Simulation summary

(0001) Rh₂Cr surface (P6₃/mmc), 12.7 Å slab by HSE06 → work function 4.52 eV
(100) W₂Ta surface (C2/m), 9.6 Å slab by PBEsol → work function 4.17 eV
(110) Cr₃Si₄ surface (I4/mmm), 6.4 Å slab by r2SCAN+rVV10 → work function 4.58 eV
NiGe (nickel monogermanide), (101̄0)-oriented slab, with a thickness of about 10 Å by MGGAC → work function 4.84 eV
(110) AlCo₂Ta₂Sb surface (I4̄2d), 6.1 Å slab by r2SCAN → work function 4.30 eV
(110) Mn₅MoV₄ surface (P4/mmm), 4.0 Å slab by PBEsol → work function 4.68 eV
(112̄0) ZnPd₄Sc₂Y surface (R3̄m), 9.1 Å slab by HSE06 → work function 3.52 eV
(010) AlInSr₃Si₂ surface (Imm2), 9.5 Å slab by PBEsol → work function 3.15 eV